Simulation summary

| compound | space group | case | theory | remark | result |
|---|---|---|---|---|---|
| La₂MgZnTe₅ | No. 36 | La_Zn center, under the most favorable growth conditions for the defect | r2SCAN+rVV10 with HSE06 band edges | further charges may be stable | defect formation energy E^f for a mid-gap Fermi level 1.56 eV |
| Dy₃InS₆ | No. 58 | (010)-oriented surface, Dy-terminated, with S and S beneath | DFT (r2SCAN) | - | perpendicular relaxation of the outermost dysprosium atoms away from the slab's central plane -0.55 Å |
| suredaite (PbSnS₃) | - | (100)-oriented surface, Pb-terminated, with S beneath | r2SCAN+rVV10 | - | surface energy per unit area 0.58 J/m2 |
| HfO₂ | No. 29 | In_Hf center | PBE0 | - | metastable (1−/2−) thermodynamic transition level above the valence band edge 6.44 eV |
| CuAl₃P₂Se₂ | No. 115 | N_Se center, under the most favorable growth conditions for the defect | r2SCAN with HSE06 band edges | further charges may be stable | defect formation energy E^f for a mid-gap Fermi level 2.33 eV |
| Ba₃Zn₂P₄ | No. 12 | (010)-oriented surface, Ba₃Zn₂P₄-terminated, with Ba₃Zn₂P₄ beneath | r2SCAN+rVV10 | - | surface energy per unit area 0.91 J/m2 |
| Cu₂Ga₂Te₃S | No. 5 | Cu_Ga center, under the most favorable growth conditions for the defect | r2SCAN+rVV10 with HSE06 band edges | - | defect formation energy at the valence band maximum (q = 0) 0.95 eV; defect formation energy at the valence band maximum (q = -1) 1.09 eV; defect formation energy at the valence band maximum (q = -2) 1.53 eV |
| BaAgSeF | No. 129 | (102)-oriented surface, AgF-terminated, with Se beneath, from the bulk band edges | hybrid DFT (HSE06) | - | ionisation energy 4.57 eV |